Simulation summary

According to LDA on r2SCAN+rVV10 geometries, a free-standing cubic (P4̄3m) ZrO₂(111) slab with 5 cation layers (45 Å² surface cell, 2 O swapped for NH on each of the top and bottom faces) (remark: not checked against measurements; the film left that phase as it relaxed, and what it became depends on the search; sensitive to the arrangement of H) has an absolute vacuum-level difference between the two surfaces of 0.00 eV. At the transition-state theory on CCSD(T)//PBE0-D3(BJ) level, the gas-phase reaction WCl6 + HF → WFCl5 + HCl (remark: not checked against measurements; the barrier from the reactants' complex may be much higher) shows a log10 of the pseudo-first-order rate constant in s⁻¹ at 100 Pa of co-reactant and 200 °C of -6.7, a log10 of the pseudo-first-order rate constant in s⁻¹ at 100 Pa of co-reactant and 300 °C of -4.9 and a log10 of the pseudo-first-order rate constant in s⁻¹ at 100 Pa of co-reactant and 400 °C of -3.6. According to scalar-relativistic r2SCAN, an isolated neutral Be–Si atom pair (lowest-energy state found, with respect to the isolated atoms) (remark: not checked against measurements) has an interaction energy ΔE_int at 0.05 Å of 11510.9 eV, an interaction energy ΔE_int at 0.07 Å of 7362.5 eV, an interaction energy ΔE_int at 0.1 Å of 4394.2 eV, an interaction energy ΔE_int at 0.125 Å of 3090.8 eV, an interaction energy ΔE_int at 0.15 Å of 2280.2 eV and an interaction energy ΔE_int at 0.2 Å of 1381.0 eV. At the HSE06-D3//r2SCAN+rVV10 level, ZnEt2 adsorbed on fluorinated α-Al2O3(0001), with 15.3 bridging F per nm² (molecular adsorption, coverage 0.73 nm⁻²) (remark: not checked against measurements) shows an adsorption energy (negative if bound) of -0.51 eV. At the r²SCAN level, arsenic substituted for silicon at the (114)[11̄0] symmetrical tilt grain boundary in C11b-structured WSi₂ (Si-site substitution, d = 1.9 Å from the GB plane, GB area per solute 0.82 nm²) (remark: not checked against measurements) shows a segregation energy relative to a substitutional site in bulk WSi₂ (negative = favorable segregation) of -0.68 eV. At the HSE06 + one-dimensional multiphonon theory level, chromium on the silicon site (CrSi) in low quartz (SiO₂) (spin state with total moment 1 μB for defect charge +1 and 2 μB for defect charge 0) (remark: depends on where the coupling is taken; such values missed their lab check badly, and real capture can be far faster) shows a hole trapping cross-section at room temperature, direct multiphonon mechanism, trap charge 0 before capture of 3.1e-16 cm², a hole trapping cross-section at 150 K, direct multiphonon mechanism, trap charge 0 before capture of 4e-16 cm², a hole trapping cross-section at 450 K, direct multiphonon mechanism, trap charge 0 before capture of 2.9e-16 cm², a direct multiphonon hole capture coefficient at room temperature for the defect in charge state 0 of 1.8e-09 cm³/s and a thermal activation energy of σ_p near 300 K, hole capture by the defect in charge state 0 of -0.01 eV. According to HSE06 + Boltzmann transport with a constant mean free path, LaPdIn₂ in Cmcm, No. 63 (r²SCAN meta-GGA geometry, axes labelled b, c, a from longest to shortest) (remark: the same calculation in r2SCAN missed its lab check) has an apparent charge-carrier density from the modulus of the mean Hall constant at 295 K of 3.28 ×10²² cm⁻³ and a Hall mobility at 295 K normalized to a 1 nm mean free path of 1.07 cm²/Vs. At the LAK on r2SCAN geometries level, an O atom (bonded to 3 In and 1 Zn; 2.78 Å from the defect) at an O vacancy (charge 0; the missing O was bonded to 2 In and 1 Ga; nearest metals Ga at 1.6 Å, In at 1.8 Å, In at 1.9 Å, In at 3.1 Å and Ga at 3.3 Å) in amorphous indium gallium zinc oxide with an atomic ratio of In:Ga:Zn = 4:2:3 (remark: such values missed their lab check; a learned potential made the glass) shows a ¹⁷O quadrupole coupling C_Q (eQV_zz/h) of -2.22 MHz. At the HSE06-D3(BJ)//r2SCAN+rVV10 level, the etch step *AlF + HF(g) → *AlF-F + H (on 1 N) (HF splitting its H-F bond) on AlN(0001), with three F for every four top Al atoms (N–Al = 1.91/1.91/1.91/1.91 Å for one N of the site before the step, 1.00 nm² supercell) (remark: one edge is a state of the slab's back; the polar slab has an unscreened field; the saddle covers only a later part of the step) shows a theoretical transition-state bandgap of the thin slab with surface states of 3.90 eV. According to r2SCAN ΔSCF on HSE06 geometries, a C atom (bonded to 1 H at 1.08 Å and 3 Si at 1.86 to 1.87 Å; bonded to the added H; 0.8 Å into the 4H-SiC from the interface at the C face (000-1) of 4H-SiC) at interstitial H (charge 0; spin moment 1 μB; 0.3 Å into the amorphous SiO2 from the interface at the C face (000-1) of 4H-SiC) in a stack of SiO₂ on the (0001) and (000-1) surfaces of 4H-SiC (remark: atoms' shifts narrowly missed their lab check; one small model of the interface; the mean of any spin-split line) has a defect-induced shift in the C 1s binding energy of the same atom of -0.24 eV. According to harmonic transition-state theory on r2SCAN+rVV10//rev-vdW-DF2, the reaction NO* → N* + O* on Ni/Si-terminated NiSi(010) (axes b < a < c) (remark: the same calculation in rev-vdW-DF2 missed its lab check on barriers) has a log10 k_fwd (s⁻¹) at 200 °C of 11.1, a log10 k_fwd (s⁻¹) at 300 °C of 11.5, a log10 k_fwd (s⁻¹) at 400 °C of 11.8 and a log10 k_b (s⁻¹ per site, unit coverages) at 300 °C of -16.9. At the r2SCAN+rVV10 level, Al₀.₇₅Sc₀.₂₅N:Be (rock salt, 18.8 cation% Be, 6.25% of N sites vacant for charge compensation) (stress-free, Al₂₇Sc₁₂Be₉N₄₅ SQS supercell, one configuration) shows an average AIM (Bader) charge of Al of 2.52 e, an average AIM (Bader) charge of Sc of 1.87 e, an average AIM (Bader) charge of Be of 1.72 e and an average AIM (Bader) charge of N of -2.36 e. According to r2SCAN-D4/SMD//B3LYP-D4, the aqueous cleavage of the Si-N bond of Si(NH2)3-N(SiH3)2 (a cluster model of silicon nitride) by H2SO4 (3 further explicit waters, etchant at 1 mol/L, its parts already together, associative path) (remark: this method missed its lab check) has a Gibbs free energy of TS4 (Si–O bond formation) relative to the separated reactants at 25 °C of -55.5 kJ/mol, a G(INT4, adduct) − G(separated reactants) at 25 °C of -125.2 kJ/mol, a relative Gibbs free energy of TS5 (2 H transfers, 25 °C, separated reactants = 0) of -53.4 kJ/mol, a free-energy difference at 25 °C (fifth intermediate, an adduct, minus separated reactants) of -57.5 kJ/mol, a TS6 Gibbs energy vs. free reactants (Si-N bond rupture, 25 °C) of -53.2 kJ/mol and a G(product complex) − G(separated reactants) at 25 °C of -116.7 kJ/mol. At the PBE0-D3(BJ)//ωB97X-D3(BJ) level, the gas-phase EI fragmentation pathway AsOCl₂ + e⁻ → AsOCl + Cl⁺ + 2e⁻ (remark: not checked against measurements) shows an E_th (thermochemical, 0 K) of 14.44 eV. According to r2SCAN-D4/SMD//B3LYP-D4 with 12 explicit outer waters, [MoO₂(OH)₂(H₂O)](aq) + C₃H₆O₃(aq) = [MoO₂(C₃H₅O₃)(OH)(H₂O)](aq) + H₂O (ligand, in any protonation state: L-lactate) (remark: not checked against measurements, and ωB97M-V/SMD's mean absolute error on binding constants is 1.8 log units) has a log_10 K (25 °C) of 5.5. At the r2SCAN+rVV10 with PBEsol's Born charges and ε∞ level, perovskite KNbO3 ((001) film at -3% biaxial strain, space group P4mm, pseudocubic axes a ≤ b, single domain at 0 K and fixed strain) (remark: this method missed its lab check; the cell is polar, so this may be a frozen ferroelectric's response; r2SCAN+rVV10 missed a lab check of how strain shifts anatase's soft mode) shows an induced polarization along the film normal at E = 1 MV/cm (softer bias polarity) of 0.95 μC/cm² and an out-of-plane energy storage density at 1 MV/cm (softer polarity) of 0.48 J/cm³.